First-principles data

Al(CH₃)₂Cl* scission to Al(CH₃)₂* + Cl* on Al-terminated Al₃Ti (110) precovered by 10.0 Cl nm⁻², in-plane cell area 1.4 nm² / harmonic transition-state theory on optB88-vdW//rev-vdW-DF2 (remark: the same calculation in rev-vdW-DF2 missed its lab check on clean surfaces' barriers; the surface itself rearranges; the layer rearranges into a lower form than its reference; an adsorbed state may be short-lived; counts from the reactant's rearranged layer; may include a further rebuilding of the surface; may be too fast, as any rise to the separated fragments isn't counted; the reactant is unbound in this method, so this means little) / log10 of the forward rate constant in s⁻¹ (200 °C): 11.9 / log10 of the forward rate constant in s⁻¹ (300 °C): 12.0 / log10 of the forward rate constant in s⁻¹ (400 °C): 12.1
formation of Al* and N(CH₃)₃* from Al(N(CH₃)₃)* over the Al-terminated (101̄1) facet of Ni₂Al₃ / harmonic transition-state theory on rev-vdW-DF2 (remark: this method missed its lab check on barriers) / log10 of the forward rate constant in s⁻¹ (200 °C): 6.8 / log10 of the forward rate constant in s⁻¹ (300 °C): 8.0 / log10 of the forward rate constant in s⁻¹ (400 °C): 8.8 / log10 of the backward rate constant in s⁻¹ (300 °C, per site at unit coverages): 7.7
surface step Ir(CH₂CHCH₂)₃* + H* → Ir(CH₂CHCH₂)₂* + CH₃CHCH₂* on an Ir(211) slab carrying 5.5 preadsorbed H atoms per nm², in-plane cell area 1.82 nm² / harmonic transition-state theory on optB88-vdW//rev-vdW-DF2 (remark: the same calculation in rev-vdW-DF2 missed its lab check on clean surfaces' barriers; only an estimate, as no saddle converged; may be too fast, as any rise to the separated fragments isn't counted) / log10 of the forward rate constant in s⁻¹ (200 °C, per site at unit coverages): 0.9 / log10 of the forward rate constant in s⁻¹ (300 °C, per site at unit coverages): 3.0 / log10 of the forward rate constant in s⁻¹ (400 °C, per site at unit coverages): 4.4
elementary step HCHO* → HCO* + H* on N(CH₃)₂-covered Mo(110) with 4.5 preadsorbed N(CH₃)₂ per nm², in-plane cell area 1.12 nm² / harmonic transition-state theory on rev-vdW-DF2 (remark: this method missed its lab check on clean surfaces' barriers; the layer rearranges into a higher form than its reference, and a lower one may exist) / log10 of the forward rate constant in s⁻¹ (200 °C): 9.1 / log10 of the forward rate constant in s⁻¹ (300 °C): 9.8 / log10 of the forward rate constant in s⁻¹ (400 °C): 10.3 / log10 of the backward rate constant in s⁻¹ (300 °C, per site at unit coverages): 4.0
CH₃NCH₂* → CH₃NCH* + H* on the Si-terminated Mo₅Si₃(110) surface / harmonic transition-state theory on optB88-vdW//rev-vdW-DF2 (remark: the same calculation in rev-vdW-DF2 missed its lab check on barriers; the barrier may be too low, as DFT didn't follow the whole path) / log10 of the forward rate constant in s⁻¹ (200 °C): 3.0 / log10 of the forward rate constant in s⁻¹ (300 °C): 5.0 / log10 of the forward rate constant in s⁻¹ (400 °C): 6.4 / log10 of the backward rate constant in s⁻¹ (300 °C, per site at unit coverages): 5.2 / log10 of the reaction probability per collision from the gas (300 °C): 0.0
surface reaction SiBrI₃_ads → SiBrI₂_ads + I_ads on tetragonal MoSi₂(110) terminated by both Mo and Si atoms / harmonic transition-state theory on r2SCAN+rVV10//rev-vdW-DF2 (remark: the same calculation in rev-vdW-DF2 missed its lab check on barriers; the barrier may be too low, as DFT didn't follow the whole path) / log10 of the forward rate constant in s⁻¹ (200 °C): 9.0 / log10 of the forward rate constant in s⁻¹ (300 °C): 9.6 / log10 of the forward rate constant in s⁻¹ (400 °C): 10.1 / log10 of the backward rate constant in s⁻¹ (300 °C, per site at unit coverages): 1.8 / log10 of the reaction probability per collision from the gas (300 °C): 0.0
SiH₃CH₃(a) → SiH₂CH₃(a) + H(a) on Si-terminated t-WSi₂(112) predosed to a coverage of 12.9 O atoms/nm², in-plane cell area 1.24 nm² / harmonic transition-state theory on RPBE//rev-vdW-DF2 (remark: the surface itself rearranges; may include a further rebuilding of the surface) / log10 of the forward rate constant in s⁻¹ (200 °C): -2.6 / log10 of the forward rate constant in s⁻¹ (300 °C): 0.0 / log10 of the forward rate constant in s⁻¹ (400 °C): 1.8 / log10 of the backward rate constant in s⁻¹ (300 °C, per site at unit coverages): 1.2 / log10 of the reaction probability per collision from the gas (300 °C, if the layer doesn't block it): -16.6
reaction Al(N(CH3)2)2* → Al(N(CH3)2)* + N(CH3)2* on Al/Cu-terminated η2-CuAl(001) (axes b < c < a) / harmonic transition-state theory on rev-vdW-DF2 (remark: this method missed its lab check on barriers; the barrier may be too low, as DFT didn't follow the whole path) / log10 of the forward rate constant in s⁻¹ (200 °C): 0.7 / log10 of the forward rate constant in s⁻¹ (300 °C): 3.0 / log10 of the forward rate constant in s⁻¹ (400 °C): 4.6 / log10 of the backward rate constant in s⁻¹ (300 °C, per site at unit coverages): 6.2
reaction SiH2C(CH3)(NCH3)2* → Me-amd* + SiH2* on Ni/Si-terminated NiSi(010) (axes b < a < c), Me-amd: N,N'-dimethylacetamidinate / harmonic transition-state theory on RPBE//rev-vdW-DF2 / log10 of the forward rate constant in s⁻¹ (200 °C): 10.7 / log10 of the forward rate constant in s⁻¹ (300 °C): 11.2 / log10 of the forward rate constant in s⁻¹ (400 °C): 11.5 / log10 of the backward rate constant in s⁻¹ (300 °C, per site at unit coverages): -0.5
reaction Co(iPr-amd)2* → Co(iPr-amd)* + iPr-amd* on Si-terminated CoSi2(111) precovered with 5.4 Cl per nm², 1.49 nm² cell, iPr-amd: N,N'-diisopropylacetamidinate / harmonic transition-state theory on rev-vdW-DF2 (remark: this method missed its lab check on clean surfaces' barriers; includes a transfer of charge that depends on the cell, and is probably overstated; a lower path may have been missed; may be too fast, as any rise to the separated fragments isn't counted) / log10 of the forward rate constant in s⁻¹ (200 °C): -13.3 / log10 of the forward rate constant in s⁻¹ (300 °C): -9.1 / log10 of the forward rate constant in s⁻¹ (400 °C): -6.1
the reaction Ru(PF3)5* → Ru(PF3)4* + PF3* on Ru(0001) precovered with 5.0 O per nm², 1.59 nm² cell / harmonic transition-state theory on r2SCAN+rVV10//rev-vdW-DF2 (remark: the same calculation in rev-vdW-DF2 missed its lab check on clean surfaces' barriers; the barrier may be too high, as the path starts above the reactants' lowest state; may be too fast, as any rise to the separated fragments isn't counted; further bonds break past the saddle) / log10 of the forward rate constant in s⁻¹ (200 °C): -2.4 / log10 of the forward rate constant in s⁻¹ (300 °C): 0.2 / log10 of the forward rate constant in s⁻¹ (400 °C): 2.0 / log10 of the reaction probability per collision from the gas (300 °C, if the layer doesn't block it): -9.6
the reaction C2* → 2 C* on Rh(100) / harmonic transition-state theory on RPBE//rev-vdW-DF2 / log10 of the forward rate constant in s⁻¹ (200 °C): 3.7 / log10 of the forward rate constant in s⁻¹ (300 °C): 5.2 / log10 of the forward rate constant in s⁻¹ (400 °C): 6.3 / log10 of the backward rate constant in s⁻¹ (300 °C, per site at unit coverages): -9.9
reaction HCl* → Cl* + H* on Ru/Si-terminated CsCl-type RuSi(110) precovered with 3.1 Cl per nm², in-plane cell area 0.97 nm² / harmonic transition-state theory on RPBE//rev-vdW-DF2 (remark: an adsorbed state may be short-lived; the reactant is unbound in this method, so this means little) / log10 of the forward rate constant in s⁻¹ (200 °C): 12.4 / log10 of the forward rate constant in s⁻¹ (300 °C): 12.3 / log10 of the forward rate constant in s⁻¹ (400 °C): 12.3
Ti(CH₃)Cl(ads) → Ti(CH₃)(ads) + Cl(ads) on C54-TiSi₂(131) (Si/Ti termination, a < b < c) / harmonic transition-state theory on r2SCAN+rVV10//rev-vdW-DF2 (remark: the same calculation in rev-vdW-DF2 missed its lab check on barriers) / log10 of the forward rate constant in s⁻¹ (200 °C): -2.6 / log10 of the forward rate constant in s⁻¹ (300 °C): 0.1 / log10 of the forward rate constant in s⁻¹ (400 °C): 2.0 / log10 of the backward rate constant in s⁻¹ (300 °C, per site at unit coverages): 8.7
reaction Ni(CH2CHCH2)(Cp)* → Ni(cyclo[CCHCHCHCH])(CH2CHCH2)* + H* on Ni-terminated δ-Ni2Si(100) (axes b < a < c) precovered with 1.9 CH2CHCH2 per nm², in-plane cell area 1.05 nm² / harmonic transition-state theory on r2SCAN+rVV10//rev-vdW-DF2 (remark: the same calculation in rev-vdW-DF2 missed its lab check on clean surfaces' barriers; the layer rearranges into a higher form than its reference, and a lower one may exist; an adsorbate's ring lies on the surface, and has nearly left its metal; the barrier may be too high, as the path starts above the reactants' lowest state; may be too fast, as any rise to the separated fragments isn't counted) / log10 of the forward rate constant in s⁻¹ (200 °C): 1.7 / log10 of the forward rate constant in s⁻¹ (300 °C): 3.8 / log10 of the forward rate constant in s⁻¹ (400 °C): 5.3
the reaction Al(acac)(CH3)* → Al(CH3)* + acac* on Al/Ru-terminated RuAl(110), acac: acetylacetonate / harmonic transition-state theory on r2SCAN+rVV10//rev-vdW-DF2 (remark: the same calculation in rev-vdW-DF2 missed its lab check on barriers; DFT didn't follow the whole path; the slab's lower magnetic state isn't used) / log10 of the forward rate constant in s⁻¹ (200 °C): 4.9 / log10 of the forward rate constant in s⁻¹ (300 °C): 6.5 / log10 of the forward rate constant in s⁻¹ (400 °C): 7.6 / log10 of the backward rate constant in s⁻¹ (300 °C, per site at unit coverages): 11.1
reaction H2* + I* → HI* + H* on Si-terminated ZrSi2(021) (axes c < a < b) / harmonic transition-state theory on r2SCAN+rVV10//rev-vdW-DF2 (remark: the same calculation in rev-vdW-DF2 missed its lab check on barriers) / log10 of the forward rate constant in s⁻¹ (200 °C, per site at unit coverages): -2.1 / log10 of the forward rate constant in s⁻¹ (300 °C, per site at unit coverages): 0.5 / log10 of the forward rate constant in s⁻¹ (400 °C, per site at unit coverages): 2.3 / log10 of the backward rate constant in s⁻¹ (300 °C, per site at unit coverages): 9.0
Hf(NH)I* + H* → Hf(NH)* + HI* step on the (100) surface of HfN with mixed Hf/N termination / harmonic transition-state theory on RPBE//rev-vdW-DF2 (remark: freeing the products takes more than this barrier; probably too high; only an estimate, as no saddle converged; a reactant or product has no intact minimum) / log10 of the forward rate constant in s⁻¹ (200 °C, per site at unit coverages): -19.5 / log10 of the forward rate constant in s⁻¹ (300 °C, per site at unit coverages): -13.5 / log10 of the forward rate constant in s⁻¹ (400 °C, per site at unit coverages): -9.3
Ta(CH₃)₃Cl₂* dissociation to Ta(CH₃)₂Cl₂* and CH₃* on the Al-terminated Al₃Ta(110) surface at a precoverage of 17.2 H nm⁻², in-plane cell area 1.4 nm² / harmonic transition-state theory on RPBE//rev-vdW-DF2 (remark: the surface itself rearranges; the layer rearranges into a higher form than its reference, and a lower one may exist; the search may have missed a lower arrangement of the layer; may include a further rebuilding of the surface; only an estimate, as no saddle converged; may be too fast, as any rise to the separated fragments isn't counted; DFT didn't follow the whole path; the reactant is unbound in this method, so this means little) / log10 of the forward rate constant in s⁻¹ (200 °C): -1.4 / log10 of the forward rate constant in s⁻¹ (300 °C): 1.0 / log10 of the forward rate constant in s⁻¹ (400 °C): 2.7
adsorbed Al(CH₃)₂ClI splitting into adsorbed Al(CH₃)ClI and CH₃ on θ-CuAl₂(101) (Al/Cu-terminated) / harmonic transition-state theory on rev-vdW-DF2 (remark: this method missed its lab check on barriers; an earlier saddle may be higher) / log10 of the forward rate constant in s⁻¹ (200 °C): 4.8 / log10 of the forward rate constant in s⁻¹ (300 °C): 6.2 / log10 of the forward rate constant in s⁻¹ (400 °C): 7.2 / log10 of the backward rate constant in s⁻¹ (300 °C, per site at unit coverages): 2.8
reaction H2* → 2 H* on Si-terminated IrSi(011) (axes b < a < c) precovered with 7.6 Si per nm², in-plane cell area 1.57 nm² / harmonic transition-state theory on rev-vdW-DF2 (remark: this method missed its lab check on clean surfaces' barriers) / log10 of the forward rate constant in s⁻¹ (200 °C): 7.2 / log10 of the forward rate constant in s⁻¹ (300 °C): 7.6 / log10 of the forward rate constant in s⁻¹ (400 °C): 7.9 / log10 of the backward rate constant in s⁻¹ (300 °C, per site at unit coverages): 3.0 / log10 of the reaction probability per collision from the gas (300 °C): -3.9
reaction AlH(CH3)2* → AlH(CH3)* + CH3* on Al/Ni-terminated NiAl(110) precovered with 3.0 (EtCp) per nm², in-plane cell area 1.64 nm² / harmonic transition-state theory on rev-vdW-DF2 (remark: this method missed its lab check on clean surfaces' barriers; the saddle has no imaginary mode on a rigid slab) / log10 of the forward rate constant in s⁻¹ (200 °C): 7.3 / log10 of the forward rate constant in s⁻¹ (300 °C): 8.2 / log10 of the forward rate constant in s⁻¹ (400 °C): 8.9
the reaction Al(C2H5)2F* → Al(C2H5)F* + C2H5* on Al-terminated D023-ZrAl3(110) / harmonic transition-state theory on RPBE//rev-vdW-DF2 / log10 of the forward rate constant in s⁻¹ (200 °C): 12.5 / log10 of the forward rate constant in s⁻¹ (300 °C): 12.5 / log10 of the forward rate constant in s⁻¹ (400 °C): 12.5 / log10 of the backward rate constant in s⁻¹ (300 °C, per site at unit coverages): 10.0 / log10 of the reaction probability per collision from the gas (300 °C): -0.4
the reaction Si3H8* + Br* → SiH3SiH2SiH2* + HBr* on Si-terminated Mo3Si(110) precovered with 7.4 Br per nm², 1.35 nm² cell / harmonic transition-state theory on RPBE//rev-vdW-DF2 (remark: it may split as it lands; the barrier may be too high, as the path starts above the reactants' lowest state; the layer rearranges into a higher form than its reference, and a lower one may exist) / log10 of the forward rate constant in s⁻¹ (200 °C, per site at unit coverages): -22.2 / log10 of the forward rate constant in s⁻¹ (300 °C, per site at unit coverages): -16.5 / log10 of the forward rate constant in s⁻¹ (400 °C, per site at unit coverages): -12.5
the reaction Co(Me-amd)2* → Co(CH3NC(CH3)NCH2)(Me-amd)* + H* on Co/Si-terminated CoSi(100) precovered with 2.6 Me-amd per nm², 1.56 nm² cell, Me-amd: N,N'-dimethylacetamidinate / harmonic transition-state theory on RPBE//rev-vdW-DF2 (remark: the surface itself rearranges; the layer rearranges into a higher form than its reference, and a lower one may exist; may be too fast, as any rise to the separated fragments isn't counted; the reactant is unbound in this method, so this means little) / log10 of the forward rate constant in s⁻¹ (200 °C): 13.0 / log10 of the forward rate constant in s⁻¹ (300 °C): 13.1 / log10 of the forward rate constant in s⁻¹ (400 °C): 13.1
SiHCl₃* scission to SiHCl₂* + Cl* on Si-terminated NiSi₂ (111) precovered by 8.7 Cl nm⁻², in-plane cell area 1.15 nm² / harmonic transition-state theory on optB88-vdW//rev-vdW-DF2 (remark: the same calculation in rev-vdW-DF2 missed its lab check on clean surfaces' barriers; the surface itself rearranges; the barrier may be too high, as the path starts above the reactants' lowest state; the layer rearranges into a higher form than its reference, and a lower one may exist) / log10 of the forward rate constant in s⁻¹ (200 °C): -19.3 / log10 of the forward rate constant in s⁻¹ (300 °C): -13.9 / log10 of the forward rate constant in s⁻¹ (400 °C): -10.1